First-principles data

With PBEsol, we obtain for Ti<sub>8</sub>CuPdZn<sub>2</sub> (#139) (remark: without LO-TO splitting) a highest phonon wavenumber at q = 0 (without LO–TO splitting) of 295 cm^-1. Calculations on Hf4CoNi3Ge4 (I-42m) with PET-OMat-S (machine-learned potential) (remark: without LO-TO splitting) yield a highest phonon wavenumber at q = 0 (without LO–TO splitting) of 261 cm^-1.